crystal  space group  theory  remark  n-type doping limit (E_CBM − EF) [eV]
Mg2SiO4  Fd-3m  r²SCAN with HSE06 band edges  only lower bounds  1.25